Relaxed structures from a DFT study of Ar on Ag's site at the 1/2⟨110⟩ edge dislocation in Ag (Fm-3m)

They can include metastable forms and reference structures, such as a clean host or a free molecule. Learned potentials proposed many of the starting structures, and made any amorphous part.

The defect in the dipole's cell (Ag743Ar), relaxed in PBEsol with the first 500 atoms held:
744
Lattice="44.7243 0 0 0.0742 28.0606 2.4825 0 0 9.93" pbc="T T T"
Ag 2.851 1.278 0.74
Ag 17.828 1.309 0.727
Ag 5.831 1.37 0.713
Ag 8.823 1.406 0.7
Ag 11.834 1.407 0.698
Ag 14.84 1.382 0.706
Ag 26.768 0.944 0.816
Ag 29.738 0.881 0.825
Ag 32.713 0.858 0.827
Ag 35.686 0.871 0.828
Ag 38.652 0.923 0.821
Ag 41.619 1.02 0.801
Ag 23.794 1.052 0.793
Ag 44.594 1.149 0.772
Ag 20.813 1.187 0.76
Ag 2.205 8.219 0.763
Ag 18.615 8.267 0.823
Ag 4.942 8.344 0.886
Ag 15.89 8.344 0.969
Ag 7.666 8.354 1.034
Ag 10.408 8.318 1.119
Ag 13.159 8.323 1.093
Ag 7.291 3.689 1.427
Ag 10.323 3.689 1.405
Ag 13.361 3.683 1.412
Ag 16.388 3.652 1.448
Ag 22.384 3.413 1.539
Ag 1.283 3.509 1.516
Ag 19.396 3.549 1.497
Ag 4.277 3.631 1.471
Ag 36.99 10.206 1.524
Ag 39.812 10.262 1.542
Ag 28.304 3.215 1.581
Ag 31.247 3.175 1.585
Ag 34.188 3.17 1.587
Ag 37.128 3.201 1.586
Ag 25.353 3.294 1.567
Ag 40.073 3.27 1.574
Ag 43.03 3.377 1.551
Ag 42.62 10.367 1.566
Ag 0.684 10.513 1.605
Ag 39.712 17.345 1.584
Ag 3.462 10.659 1.667
Ag 6.243 10.733 1.748
Ag 17.342 10.686 1.708
Ag 42.49 17.479 1.653
Ag 0.55 17.631 1.697
Ag 3.353 17.748 1.724
Ag 6.171 17.817 1.743
Ag 14.646 17.824 1.748
Ag 9.02 10.729 1.817
Ag 11.79 10.718 1.832
Ag 14.562 10.723 1.789
Ag 8.997 17.844 1.758
Ag 11.822 17.844 1.761
Ag 8.808 5.973 2.09
Ag 11.844 5.965 2.076
Ag 14.892 5.957 2.115
Ag 17.975 5.896 2.209
Ag 5.738 5.956 2.161
Ag 41.464 5.625 2.344
Ag 23.972 5.651 2.331
Ag 44.409 5.737 2.311
Ag 21.005 5.773 2.288
Ag 2.676 5.865 2.253
Ag 29.819 5.511 2.363
Ag 32.726 5.492 2.366
Ag 35.631 5.503 2.367
Ag 38.542 5.545 2.361
Ag 26.904 5.562 2.354
Ag 38.371 12.588 2.378
Ag 41.173 12.672 2.41
Ag 43.964 12.809 2.443
Ag 7.437 27.154 2.445
Ag 10.408 27.176 2.444
Ag 13.383 27.163 2.445
Ag 2.026 12.96 2.481
Ag 4.818 13.067 2.527
Ag 40.976 19.775 2.482
Ag 40.269 26.726 2.541
Ag 43.249 26.849 2.509
Ag 1.503 26.981 2.479
Ag 19.326 27.015 2.471
Ag 4.472 27.089 2.455
Ag 16.354 27.112 2.452
Ag 7.614 13.105 2.576
Ag 10.404 13.104 2.605
Ag 13.193 13.098 2.594
Ag 15.985 13.076 2.55
Ag 43.745 19.926 2.555
Ag 1.839 20.052 2.575
Ag 4.688 20.14 2.578
Ag 7.549 20.188 2.581
Ag 10.413 20.203 2.584
Ag 13.275 20.193 2.583
Ag 34.289 26.625 2.573
Ag 37.287 26.649 2.564
Ag 1.36 1.215 3.238
Ag 4.34 1.331 3.207
Ag 19.32 1.252 3.226
Ag 7.325 1.394 3.187
Ag 10.328 1.41 3.181
Ag 13.339 1.399 3.183
Ag 16.335 1.353 3.197
Ag 34.17 7.833 3.171
Ag 37.033 7.854 3.174
Ag 39.893 7.911 3.177
Ag 42.737 8.008 3.181
Ag 0.821 8.142 3.21
Ag 39.749 14.986 3.238
Ag 28.253 0.907 3.305
Ag 31.225 0.865 3.309
Ag 34.2 0.86 3.31
Ag 37.169 0.891 3.308
Ag 25.282 0.993 3.289
Ag 40.134 0.966 3.295
Ag 22.304 1.118 3.26
Ag 43.105 1.082 3.269
Ag 19.987 8.192 3.252
Ag 3.578 8.291 3.299
Ag 42.539 15.107 3.282
Ag 0.601 15.26 3.319
Ag 17.251 8.322 3.375
Ag 6.304 8.363 3.445
Ag 3.395 15.386 3.351
Ag 6.198 15.457 3.383
Ag 9.004 15.478 3.409
Ag 11.808 15.476 3.415
Ag 14.612 15.46 3.395
Ag 0.195 22.325 3.434
Ag 3.134 22.431 3.405
Ag 6.052 22.502 3.391
Ag 8.961 22.537 3.387
Ag 11.866 22.54 3.388
Ag 14.774 22.515 3.392
Ag 14.527 8.338 3.522
Ag 41.941 22.197 3.485
Ag 9.034 8.334 3.572
Ag 11.785 8.315 3.603
Ag 38.895 22.092 3.571
Ag 5.781 3.67 3.93
Ag 8.806 3.692 3.894
Ag 11.843 3.686 3.887
Ag 14.876 3.675 3.91
Ag 23.871 3.349 4.037
Ag 41.549 3.32 4.047
Ag 44.516 3.442 4.017
Ag 20.892 3.481 4.002
Ag 2.778 3.575 3.977
Ag 17.894 3.609 3.955
Ag 38.402 10.228 4.015
Ag 41.218 10.309 4.035
Ag 26.83 3.249 4.058
Ag 29.776 3.19 4.066
Ag 32.718 3.168 4.068
Ag 35.658 3.181 4.069
Ag 38.599 3.23 4.064
Ag 44.016 10.436 4.065
Ag 2.073 10.59 4.115
Ag 41.101 17.405 4.104
Ag 4.852 10.708 4.189
Ag 15.952 10.715 4.233
Ag 43.88 17.557 4.16
Ag 1.949 17.695 4.195
Ag 4.76 17.789 4.216
Ag 7.584 17.835 4.234
Ag 10.41 17.846 4.244
Ag 13.234 17.837 4.239
Ag 43.327 24.556 4.23
Ag 1.575 24.684 4.197
Ag 4.529 24.784 4.176
Ag 7.472 24.844 4.168
Ag 16.298 24.805 4.175
Ag 10.412 24.866 4.168
Ag 13.353 24.854 4.169
Ag 7.633 10.738 4.27
Ag 10.406 10.721 4.314
Ag 13.175 10.72 4.3
Ag 37.328 24.352 4.319
Ag 40.337 24.427 4.273
Ag 16.433 5.937 4.64
Ag 7.278 5.972 4.6
Ag 10.327 5.968 4.559
Ag 13.363 5.963 4.571
Ag 19.499 5.839 4.736
Ag 4.199 5.92 4.693
Ag 28.363 5.532 4.842
Ag 31.273 5.498 4.847
Ag 34.178 5.494 4.849
Ag 37.086 5.52 4.848
Ag 25.441 5.602 4.827
Ag 40.001 5.581 4.837
Ag 22.495 5.708 4.795
Ag 42.932 5.678 4.812
Ag 1.173 5.801 4.769
Ag 39.773 12.623 4.877
Ag 42.57 12.736 4.909
Ag 0.633 12.886 4.944
Ag 39.609 19.711 4.902
Ag 2.988 27.04 4.948
Ag 5.954 27.127 4.931
Ag 14.869 27.143 4.93
Ag 17.839 27.069 4.942
Ag 8.922 27.17 4.926
Ag 11.896 27.174 4.927
Ag 3.421 13.022 4.986
Ag 6.216 13.094 5.035
Ag 42.354 19.851 5.01
Ag 38.779 26.68 5.037
Ag 41.759 26.784 5.008
Ag 44.739 26.916 4.976
Ag 20.815 26.952 4.968
Ag 9.01 13.107 5.078
Ag 11.798 13.101 5.087
Ag 14.588 13.092 5.058
Ag 0.425 19.994 5.052
Ag 3.261 20.101 5.06
Ag 6.118 20.168 5.062
Ag 8.981 20.199 5.065
Ag 11.844 20.201 5.067
Ag 14.705 20.178 5.064
Ag 35.791 26.632 5.053
Ag 44.594 1.149 5.736
Ag 20.813 1.187 5.725
Ag 2.851 1.278 5.705
Ag 17.828 1.309 5.692
Ag 5.831 1.37 5.678
Ag 8.823 1.406 5.665
Ag 11.834 1.407 5.663
Ag 14.84 1.382 5.671
Ag 35.602 7.84 5.655
Ag 38.464 7.878 5.658
Ag 41.318 7.954 5.66
Ag 44.147 8.07 5.673
Ag 2.206 8.219 5.728
Ag 41.145 15.039 5.744
Ag 26.768 0.944 5.781
Ag 29.738 0.881 5.79
Ag 32.713 0.858 5.792
Ag 35.686 0.87 5.793
Ag 38.651 0.923 5.786
Ag 41.619 1.02 5.766
Ag 23.794 1.052 5.758
Ag 18.615 8.267 5.788
Ag 43.932 15.184 5.784
Ag 1.997 15.329 5.818
Ag 4.796 15.429 5.849
Ag 4.942 8.344 5.851
Ag 15.89 8.344 5.934
Ag 7.601 15.472 5.88
Ag 10.407 15.479 5.898
Ag 13.21 15.471 5.89
Ag 43.437 22.262 5.939
Ag 1.668 22.382 5.9
Ag 4.594 22.471 5.879
Ag 7.507 22.523 5.871
Ag 10.414 22.542 5.87
Ag 13.32 22.531 5.872
Ag 16.231 22.489 5.879
Ag 7.666 8.354 5.999
Ag 40.428 22.137 6.005
Ag 10.408 8.318 6.084
Ag 13.159 8.323 6.058
Ag 4.277 3.631 6.436
Ag 7.291 3.689 6.392
Ag 10.324 3.689 6.37
Ag 13.361 3.683 6.378
Ag 16.388 3.652 6.413
Ag 28.304 3.215 6.546
Ag 25.353 3.294 6.532
Ag 40.073 3.27 6.54
Ag 22.384 3.413 6.504
Ag 43.03 3.377 6.516
Ag 1.283 3.509 6.481
Ag 19.396 3.549 6.462
Ag 36.99 10.206 6.489
Ag 39.812 10.262 6.507
Ag 42.62 10.367 6.531
Ag 39.712 17.345 6.549
Ag 31.247 3.175 6.55
Ag 34.188 3.17 6.552
Ag 37.128 3.201 6.55
Ag 0.684 10.512 6.57
Ag 3.462 10.659 6.632
Ag 42.49 17.479 6.618
Ag 8.942 24.859 6.65
Ag 6.243 10.733 6.713
Ag 17.343 10.687 6.673
Ag 0.55 17.631 6.662
Ag 3.353 17.748 6.689
Ag 6.171 17.817 6.708
Ag 8.997 17.844 6.723
Ag 11.822 17.844 6.725
Ag 14.646 17.824 6.713
Ag 41.834 24.489 6.733
Ag 0.092 24.622 6.695
Ag 3.054 24.738 6.667
Ag 6.001 24.819 6.653
Ag 14.825 24.834 6.654
Ag 17.773 24.765 6.664
Ag 11.883 24.864 6.651
Ag 9.02 10.73 6.781
Ag 11.79 10.718 6.797
Ag 14.563 10.723 6.754
Ag 38.835 24.379 6.779
Ag 11.843 5.965 7.041
Ag 5.738 5.956 7.126
Ag 8.807 5.973 7.055
Ag 14.893 5.957 7.08
Ag 2.676 5.865 7.218
Ag 17.974 5.896 7.174
Ag 29.819 5.511 7.328
Ag 32.726 5.492 7.331
Ag 35.631 5.503 7.332
Ag 38.542 5.546 7.326
Ag 26.904 5.562 7.319
Ag 41.464 5.625 7.309
Ag 23.972 5.651 7.296
Ag 44.409 5.737 7.276
Ag 21.005 5.773 7.252
Ag 38.371 12.589 7.343
Ag 41.173 12.673 7.375
Ag 43.964 12.809 7.408
Ag 2.026 12.96 7.446
Ag 40.976 19.775 7.447
Ag 1.503 26.981 7.444
Ag 19.326 27.015 7.436
Ag 4.472 27.089 7.42
Ag 16.354 27.112 7.416
Ag 7.437 27.154 7.41
Ag 10.408 27.176 7.409
Ag 13.383 27.163 7.411
Ag 4.818 13.067 7.492
Ag 7.614 13.105 7.541
Ag 15.985 13.076 7.515
Ag 43.745 19.926 7.52
Ag 1.839 20.052 7.54
Ag 4.688 20.14 7.543
Ag 7.549 20.188 7.546
Ag 10.413 20.203 7.549
Ag 13.275 20.193 7.548
Ag 34.289 26.625 7.538
Ag 37.287 26.649 7.529
Ag 40.269 26.726 7.506
Ag 43.249 26.849 7.474
Ag 10.404 13.104 7.57
Ag 13.192 13.098 7.559
Ag 10.327 1.41 8.146
Ag 13.339 1.398 8.148
Ag 34.17 7.833 8.136
Ag 37.033 7.854 8.139
Ag 39.893 7.911 8.141
Ag 42.737 8.008 8.146
Ag 22.304 1.118 8.225
Ag 43.105 1.082 8.234
Ag 1.36 1.215 8.203
Ag 4.34 1.331 8.172
Ag 19.32 1.252 8.191
Ag 7.325 1.394 8.152
Ag 16.335 1.353 8.162
Ag 0.821 8.142 8.175
Ag 19.987 8.192 8.217
Ag 39.749 14.986 8.203
Ag 42.539 15.107 8.247
Ag 28.253 0.907 8.27
Ag 31.225 0.865 8.274
Ag 34.2 0.86 8.275
Ag 37.169 0.891 8.273
Ag 25.282 0.993 8.254
Ag 40.134 0.966 8.26
Ag 3.578 8.291 8.264
Ag 17.251 8.322 8.34
Ag 0.601 15.26 8.284
Ag 3.395 15.386 8.316
Ag 6.198 15.457 8.348
Ag 6.304 8.363 8.41
Ag 9.004 15.478 8.374
Ag 11.808 15.476 8.38
Ag 14.612 15.46 8.36
Ag 41.941 22.198 8.45
Ag 0.196 22.325 8.399
Ag 3.134 22.43 8.37
Ag 6.052 22.502 8.356
Ag 8.961 22.537 8.352
Ag 11.866 22.54 8.353
Ag 14.774 22.515 8.357
Ag 9.034 8.333 8.537
Ag 14.527 8.338 8.487
Ag 38.895 22.092 8.536
Ag 11.785 8.315 8.568
Ag 2.778 3.575 8.942
Ag 17.894 3.609 8.92
Ag 5.782 3.67 8.895
Ag 8.805 3.692 8.86
Ag 11.843 3.686 8.852
Ag 14.877 3.675 8.874
Ag 26.83 3.249 9.023
Ag 29.776 3.19 9.031
Ag 32.718 3.168 9.033
Ag 35.658 3.181 9.034
Ag 38.599 3.23 9.029
Ag 23.871 3.349 9.002
Ag 41.55 3.319 9.012
Ag 44.516 3.442 8.982
Ag 20.893 3.481 8.967
Ag 38.402 10.228 8.98
Ag 41.218 10.309 9
Ag 44.016 10.436 9.03
Ag 2.073 10.59 9.08
Ag 41.101 17.405 9.068
Ag 43.88 17.557 9.124
Ag 4.529 24.783 9.141
Ag 7.472 24.844 9.133
Ag 16.298 24.805 9.14
Ag 10.413 24.866 9.133
Ag 13.353 24.854 9.134
Ag 4.852 10.708 9.154
Ag 7.633 10.737 9.235
Ag 15.952 10.715 9.198
Ag 1.949 17.695 9.159
Ag 4.761 17.789 9.18
Ag 7.584 17.835 9.198
Ag 10.41 17.847 9.208
Ag 13.234 17.837 9.203
Ag 40.337 24.427 9.238
Ag 43.327 24.556 9.195
Ag 1.575 24.684 9.162
Ag 10.405 10.721 9.279
Ag 13.175 10.721 9.265
Ag 37.328 24.352 9.284
Ag 10.328 5.968 9.524
Ag 13.363 5.963 9.535
Ag 16.434 5.937 9.606
Ag 7.278 5.973 9.566
Ag 1.173 5.801 9.734
Ag 19.5 5.839 9.701
Ag 4.199 5.92 9.658
Ag 28.363 5.532 9.807
Ag 31.273 5.498 9.812
Ag 34.178 5.494 9.814
Ag 37.086 5.52 9.813
Ag 25.441 5.602 9.792
Ag 40.001 5.581 9.802
Ag 22.495 5.708 9.76
Ag 42.932 5.678 9.777
Ag 39.773 12.623 9.842
Ag 42.57 12.736 9.874
Ag 0.633 12.886 9.909
Ag 39.609 19.711 9.866
Ag 44.739 26.916 9.94
Ag 2.988 27.04 9.912
Ag 20.815 26.952 9.932
Ag 5.954 27.127 9.895
Ag 14.869 27.143 9.894
Ag 17.839 27.069 9.906
Ag 8.921 27.17 9.89
Ag 11.896 27.174 9.892
Ag 3.421 13.022 9.951
Ag 6.216 13.094 10
Ag 9.01 13.106 10.043
Ag 14.588 13.092 10.023
Ag 42.354 19.851 9.974
Ag 0.425 19.994 10.016
Ag 3.261 20.101 10.024
Ag 6.118 20.168 10.026
Ag 8.981 20.199 10.029
Ag 11.844 20.201 10.031
Ag 14.705 20.178 10.028
Ag 35.791 26.632 10.017
Ag 38.779 26.68 10.001
Ag 41.759 26.784 9.972
Ag 11.798 13.101 10.052
Ag 35.602 7.84 10.62
Ag 38.464 7.878 10.623
Ag 41.318 7.954 10.625
Ag 44.147 8.07 10.638
Ag 41.145 15.039 10.708
Ag 43.932 15.184 10.748
Ag 1.997 15.329 10.782
Ag 4.796 15.429 10.813
Ag 7.601 15.472 10.844
Ag 4.595 22.471 10.843
Ag 7.507 22.523 10.835
Ag 10.414 22.542 10.834
Ag 13.32 22.531 10.836
Ag 16.231 22.489 10.843
Ag 10.406 15.479 10.862
Ag 13.21 15.471 10.854
Ag 43.437 22.262 10.903
Ag 1.668 22.382 10.864
Ag 40.428 22.137 10.969
Ag 3.054 24.739 11.631
Ag 6.002 24.819 11.617
Ag 14.825 24.834 11.618
Ag 17.773 24.765 11.628
Ag 8.943 24.859 11.614
Ag 11.883 24.864 11.615
Ag 38.835 24.379 11.743
Ag 41.834 24.489 11.697
Ag 0.092 24.622 11.659
Ag 27.019 7.887 0.697
Ag 21.369 8.112 0.733
Ag 28.518 10.209 1.534
Ag 31.342 10.19 1.515
Ag 34.166 10.188 1.512
Ag 25.7 10.274 1.558
Ag 22.901 10.402 1.586
Ag 20.12 10.56 1.634
Ag 28.63 17.295 1.569
Ag 25.785 17.375 1.648
Ag 23.023 17.512 1.649
Ag 20.249 17.663 1.697
Ag 17.455 17.769 1.724
Ag 32.773 19.72 2.138
Ag 30.02 19.698 2.186
Ag 35.521 19.69 2.202
Ag 32.763 12.555 2.338
Ag 35.567 12.557 2.349
Ag 27.29 19.702 2.311
Ag 38.248 19.676 2.344
Ag 27.154 12.568 2.414
Ag 29.961 12.561 2.357
Ag 24.353 12.698 2.425
Ag 21.564 12.849 2.456
Ag 18.777 12.993 2.498
Ag 24.552 19.818 2.459
Ag 21.784 19.961 2.547
Ag 25.29 26.761 2.535
Ag 22.301 26.89 2.504
Ag 18.973 20.081 2.573
Ag 16.13 20.157 2.579
Ag 31.285 26.634 2.569
Ag 28.285 26.675 2.556
Ag 34.165 14.928 3.15
Ag 31.31 7.834 3.17
Ag 25.594 7.928 3.182
Ag 28.448 7.862 3.176
Ag 22.766 8.039 3.195
Ag 28.586 14.934 3.205
Ag 31.378 14.931 3.154
Ag 36.956 14.932 3.187
Ag 25.783 15.001 3.253
Ag 22.99 15.136 3.287
Ag 20.204 15.293 3.32
Ag 17.411 15.405 3.358
Ag 20.629 22.36 3.435
Ag 17.691 22.457 3.405
Ag 23.612 22.234 3.495
Ag 26.676 22.124 3.581
Ag 29.76 22.08 3.635
Ag 35.825 22.059 3.649
Ag 32.792 22.07 3.667
Ag 30.031 17.315 3.949
Ag 32.782 17.317 3.915
Ag 35.549 17.3 3.946
Ag 27.108 10.231 4.034
Ag 29.93 10.196 4.005
Ag 32.754 10.189 3.992
Ag 35.579 10.193 3.999
Ag 27.217 17.332 4.021
Ag 38.324 17.309 4.024
Ag 24.298 10.333 4.053
Ag 21.508 10.48 4.088
Ag 24.398 17.435 4.099
Ag 18.731 10.633 4.151
Ag 21.64 17.59 4.159
Ag 18.854 17.722 4.193
Ag 16.051 17.801 4.219
Ag 22.223 24.591 4.229
Ag 19.252 24.716 4.193
Ag 34.306 24.343 4.344
Ag 28.247 24.385 4.303
Ag 31.276 24.357 4.34
Ag 25.222 24.459 4.269
Ag 31.396 19.724 4.63
Ag 34.15 19.711 4.64
Ag 28.652 19.713 4.725
Ag 36.887 19.673 4.75
Ag 31.363 12.559 4.825
Ag 34.167 12.554 4.822
Ag 36.97 12.567 4.845
Ag 25.753 12.643 4.892
Ag 28.559 12.576 4.858
Ag 22.956 12.77 4.92
Ag 25.914 19.738 4.864
Ag 20.171 12.927 4.958
Ag 17.381 13.044 5.005
Ag 23.174 19.883 4.997
Ag 20.385 20.026 5.047
Ag 29.782 26.65 5.047
Ag 26.786 26.706 5.028
Ag 23.798 26.817 5.002
Ag 17.555 20.124 5.058
Ag 32.79 26.628 5.055
Ag 32.775 14.931 5.629
Ag 35.561 14.927 5.647
Ag 29.878 7.842 5.656
Ag 32.742 7.828 5.651
Ag 27.019 7.885 5.663
Ag 24.175 7.976 5.668
Ag 21.367 8.108 5.697
Ag 29.984 14.937 5.654
Ag 38.354 14.949 5.694
Ag 27.185 14.975 5.714
Ag 24.387 15.063 5.751
Ag 21.597 15.218 5.787
Ag 18.808 15.357 5.821
Ag 16.011 15.438 5.859
Ag 22.117 22.296 5.942
Ag 19.158 22.412 5.901
Ag 25.141 22.167 6.011
Ag 28.25 22.138 6.075
Ag 31.282 22.078 6.14
Ag 34.305 22.064 6.148
Ag 37.358 22.066 6.097
Ag 28.643 17.335 6.395
Ag 31.403 17.319 6.409
Ag 34.165 17.31 6.403
Ag 28.519 10.207 6.496
Ag 31.347 10.18 6.476
Ag 34.168 10.188 6.476
Ag 25.7 10.274 6.52
Ag 22.895 10.39 6.547
Ag 36.935 17.296 6.464
Ag 25.802 17.383 6.48
Ag 20.119 10.56 6.599
Ag 23.034 17.51 6.621
Ag 20.253 17.662 6.656
Ag 17.455 17.768 6.688
Ag 23.725 24.518 6.728
Ag 20.736 24.656 6.691
Ag 35.82 24.342 6.817
Ag 26.73 24.415 6.769
Ag 29.768 24.379 6.812
Ag 32.793 24.351 6.83
Ag 32.773 19.725 7.102
Ag 30.017 19.712 7.158
Ag 35.523 19.691 7.166
Ag 27.286 19.807 7.235
Ag 29.977 12.529 7.311
Ag 32.769 12.554 7.303
Ag 35.569 12.557 7.314
Ag 38.248 19.676 7.309
Ag 27.155 12.58 7.351
Ag 24.338 12.664 7.379
Ag 21.562 12.849 7.422
Ag 24.557 19.795 7.433
Ag 18.776 12.993 7.463
Ag 21.787 19.96 7.509
Ag 18.972 20.08 7.537
Ag 16.131 20.156 7.544
Ag 31.288 26.638 7.537
Ag 28.28 26.674 7.522
Ag 25.291 26.758 7.497
Ag 22.307 26.882 7.466
Ag 31.309 7.834 8.136
Ag 25.594 7.926 8.146
Ag 28.448 7.861 8.141
Ag 28.615 14.86 8.139
Ag 31.385 14.928 8.117
Ag 34.169 14.926 8.117
Ag 22.766 8.038 8.161
Ag 25.759 14.922 8.197
Ag 36.957 14.932 8.151
Ag 22.991 15.138 8.25
Ag 20.203 15.29 8.287
Ag 17.411 15.404 8.322
Ag 20.634 22.358 8.4
Ag 17.692 22.456 8.37
Ag 23.622 22.229 8.453
Ag 26.684 22.16 8.538
Ag 29.762 22.109 8.592
Ag 32.789 22.07 8.637
Ag 35.826 22.06 8.613
Ag 30.061 17.317 8.901
Ag 32.806 17.315 8.88
Ag 35.556 17.301 8.912
Ag 27.108 10.232 8.992
Ag 29.93 10.192 8.971
Ag 32.755 10.186 8.958
Ag 35.579 10.193 8.964
Ag 24.297 10.327 9.018
Ar 27.216 17.341 8.989
Ag 38.326 17.31 8.989
Ag 21.508 10.479 9.054
Ag 18.732 10.633 9.116
Ag 24.362 17.446 9.081
Ag 21.613 17.592 9.123
Ag 18.846 17.722 9.158
Ag 16.048 17.801 9.184
Ag 25.22 24.47 9.233
Ag 22.227 24.589 9.19
Ag 19.254 24.715 9.157
Ag 34.307 24.343 9.31
Ag 28.246 24.392 9.279
Ag 31.28 24.358 9.311
Ag 31.4 19.716 9.598
Ag 34.152 19.713 9.603
Ag 36.887 19.674 9.716
Ag 28.671 19.798 9.698
Ag 28.56 12.559 9.823
Ag 31.364 12.556 9.791
Ag 34.166 12.554 9.788
Ag 36.97 12.568 9.81
Ag 25.749 12.62 9.86
Ag 22.958 12.771 9.887
Ag 20.172 12.926 9.923
Ag 25.894 19.849 9.865
Ag 17.382 13.044 9.971
Ag 23.162 19.882 9.963
Ag 20.38 20.028 10.011
Ag 17.554 20.124 10.025
Ag 29.783 26.65 10.013
Ag 32.791 26.628 10.021
Ag 26.784 26.711 9.995
Ag 23.796 26.82 9.966
Ag 29.878 7.844 10.621
Ag 32.74 7.831 10.617
Ag 24.175 7.977 10.634
Ag 29.975 14.938 10.611
Ag 32.771 14.927 10.596
Ag 35.561 14.927 10.613
Ag 27.181 14.883 10.717
Ag 38.354 14.95 10.66
Ag 24.394 15.071 10.711
Ag 21.599 15.216 10.752
Ag 16.011 15.438 10.824
Ag 18.807 15.357 10.787
Ag 22.117 22.299 10.906
Ag 19.157 22.413 10.865
Ag 25.119 22.226 11
Ag 28.196 22.123 11.078
Ag 31.271 22.072 11.108
Ag 34.305 22.064 11.114
Ag 37.358 22.066 11.063
Ag 31.394 17.312 11.365
Ag 34.162 17.309 11.374
Ag 36.935 17.297 11.429
Ag 26.73 24.428 11.745
Ag 23.708 24.539 11.701
Ag 20.735 24.657 11.654
Ag 32.791 24.348 11.794
Ag 35.82 24.343 11.783
Ag 29.761 24.363 11.775
